Q: What does r²SCAN give for Ag substituting for Al at the Σ3 (111)[1-10] symmetric tilt grain boundary in RhAl with the CsCl structure (optimal segregation site, A = 0.61 nm² per solute atom)?
A: The shortest Ag-Al distance from the solute is 2.30 Å, the shortest Ag-Rh distance from the solute is 2.66 Å and the Voronoi volume of the Ag solute is 15.0 Å³.